First-principles data

Calculations on an isolated W atom on Cu(100) precovered with 1/4 monolayer of C with RPBE (remark: not checked against measurements; a lower site may have been missed; the adatom is metastable, as it's lower once it enters or rearranges the surface; functionals disagree on its spin; the added element's arrangement is assumed) yield a hopping diffusion barrier in the easiest direction of 0.655 eV.